Simulation summary

| formula | space group | case | method | remark | result |
|---|---|---|---|---|---|
| Ga2In2P3As | Pm | -0.75% biaxial strain in the (001) plane | GGA-PBEsol | doubtful: the gap is so narrow that the bands may be inverted | CBM effective mass 0.05 m₀ |
| Ag3SH2 | Immm | on the lattice of Ag3SF2 | vdW-DF-cx | - | DOS within ~0.2 eV of E_F 0.300 states/eV per atom |
| AgCuBi2O4 | P-6m2 | on the lattice of Y2CuAgO4 | HSE | - | calculated smallest valence-to-conduction band gap at the same k-point 2.640 eV |
| ZnHgMg2S4 | I-42m | - | PET-OMat-S+D3(BJ) (machine-learned potential) | without LO-TO splitting | highest-frequency Γ mode without LO–TO splitting 356 cm^-1 |